| formula | space group | case | method | remark | specific surface energy [J/m2] |
|---|---|---|---|---|---|
| ThVO<sub>4</sub> | I4<sub>1</sub>/amd, #141 | (100) surface | r²SCAN | - | 0.70 |
| Ru<sub>2</sub>OBr<sub>2</sub>Cl<sub>4</sub> | Cm, #8 | (30-1) surface | r2SCAN+rVV10 | may be polar | 0.16 |
| TiCr<sub>3</sub>Al<sub>2</sub> | P-3m1, #164 | (0001) surface | r²SCAN | - | 1.74 |
| Cr<sub>2</sub>FeP<sub>3</sub> | P2<sub>1</sub>/c, #14 | (102) surface | r²SCAN | - | 1.75 |
| Sc2Cr3S12 | P321 | (11-21) surface | r²SCAN | perhaps lowered by a distortion | 0.39 |
| Ti<sub>3</sub>NbFe<sub>6</sub>Sb<sub>4</sub> | Cmm2, #35 | (100) surface | r²SCAN | - | 1.47 |
| CsAgSn2 | Fd-3m | (110) surface | r²SCAN | - | 0.36 |
| 2D layered perovskite Cs<sub>3</sub>Sb<sub>2</sub>I<sub>9</sub> | - | (10-11) surface | r²SCAN | - | 0.09 |
| Na<sub>2</sub>Ni<sub>3</sub>Cl<sub>8</sub> | R-3m, #166 | (11-23) surface | r2SCAN+U | - | 0.30 |
| Y<sub>3</sub>CuTe<sub>5</sub> | Cmcm, #63 | (021) surface | r²SCAN | - | 0.43 |
| YZn<sub>2</sub> | Imma, #74 | (121) surface | r²SCAN | - | 1.21 |
| ZrNbFe2Ru2Sn2 | P-4m2 | (101) surface | r2SCAN+rVV10 | - | 2.16 |
| ordered Zr<sub>0.25</sub>Ti<sub>0.75</sub>Mn<sub>2</sub> | P3m1, #156 | (11-20) surface, NSP calculation | GGA-PBEsol | - | 3.09 |
| Ca<sub>3</sub>FeRhO<sub>6</sub> | R-3c, #167 | (11-20) surface | r2SCAN+U | - | 1.06 |
| ordered MgSiAs<sub>0.5</sub>P<sub>1.5</sub> | C2, #5 | (210) surface | r²SCAN | - | 0.88 |
| Be4As2S | P-4m2 | (100) surface | r2SCAN+rVV10 | may be polar | 0.84 |
| TiP2S6 | Fdd2 | (011) surface | r²SCAN | may be polar | 0.20 |
| ZnGaAlAs<sub>2</sub>S | P3m1, #156 | (01-13) surface | r²SCAN | may be polar | 0.78 |
| Be4Ga2Ge3SiN10 | C2 | (11-1) surface | r²SCAN | may be polar | 2.53 |
| CuSnCl<sub>3</sub> | R-3c, #167 | (11-26) surface | r2SCAN+rVV10 | - | 0.25 |
| Hf<sub>2</sub>Mn<sub>3</sub>Al | R-3m, #166 | (01-12) surface | r²SCAN | - | 2.15 |
| Ti3W5Co2 | P4/mmm | (103) surface | r²SCAN | - | 3.12 |
| HfMnGe | P-62m, #189 | (20-21) surface | r²SCAN | - | 1.91 |
| full-Heusler Mn<sub>2</sub>TiSi | - | (100) surface | r²SCAN | - | 1.76 |